First-principles data

Q: What does r²SCAN give for MnNi4Zn3 in R-3m?
A: The perceptual lightness L* is 79, the CIELAB a* is -1, the b* coordinate in CIELAB colour space is 8 and the chroma in the CIE L*a*b* colour space is 8.

Q: What does r²SCAN+U+rVV10 give for (NH4)2MoF6 in P-3m1?
A: The local magnetic moment on Mo is 1.11 μB.

Task: estimate the r²SCAN result for ScAg2In in P63/mmc.
Answer: mean imaginary dielectric constant ε₂ due to interband transitions at wavelengths of 800 to 2500 nm 27

Q: What does r²SCAN give for Fe2Pd6B in Fm-3m?
A: The volume dependence of the magnetic moment, ∂ln m/∂ln V is 0.16 and the incompressibility K is 177 GPa.

Task: estimate the r²SCAN result for CaMgCu10 in Pmmm.
Answer: product of resistivity and electron mean free path along the least favourable axis 14.3 ×10⁻¹⁶ Ω m²

Q: What does HSE06 give for NaGeCl3 in P21/c?
A: The calculated E_g (direct) is 4.40 eV and the calculated band gap with SOC is 4.29 eV.

Task: estimate the r²SCAN+rVV10 result for C16H18OS in P-1.
Answer: NN C–H separation 1.08 Å, smallest carbon–carbon separation d_min 1.39 Å and NN O–S separation 1.51 Å

Q: What does r²SCAN give for CuZrF6 in C2/m?
A: The hole eff. mass (20° from [101]) is 15 m_0 and the effective hole mass parallel to b is 46 m_0.